Simulation summary

crystal; symmetry; case; functional; remark; top optical phonon [cm⁻¹]
SrCa3Zn2N2As2; Pm; -; PET-OMat-S (machine-learned potential); without LO-TO splitting; 596
Sn2Ge3Si3; Amm2; -; SevenNet-l3i5 (machine-learned potential); without LO-TO splitting; 333
H-type La2Si2O7; P-1; +1.6% uniaxial strain along [010]; DFT-PBEsol; without LO-TO splitting; 1000
Cd2SnSSe2; P-3m1; -; AM05; without LO-TO splitting; 211
AuMnZrS4; No. 74; -; PET-OMat-S (machine-learned potential); without LO-TO splitting; 355
Pt16ZrBi; No. 12; -; DFT-r2SCAN; without LO-TO splitting; 199
MnCrF6; No. 148; -; PET-OMat-S (machine-learned potential); without LO-TO splitting; 532
SrIn6Zn4; No. 187; -; DFT-PBEsol; without LO-TO splitting; 159
RbKNaAs; No. 186; -; DFT-PBEsol; without LO-TO splitting; 160
CoPt12Ni3; No. 123; -; EAM (force field); without LO-TO splitting; 204
Zr2As2Te; No. 71; -; PET-OMat-S (machine-learned potential); without LO-TO splitting; 227
Ir8Li3HgGe4; No. 139; -; PET-OMAD-S (machine-learned potential); without LO-TO splitting; 456